Computed values

Zr at a Σ = 13 (431)[-111] symmetric tilt GB in face-centred cubic Cu (substituting on the most open Cu site, one solute atom per 0.98 nm²) was studied in r2SCAN (remark: this method missed its lab check), where its segregation energy from a substitutional site in bulk Cu (negative if bound) equals -1.41 eV.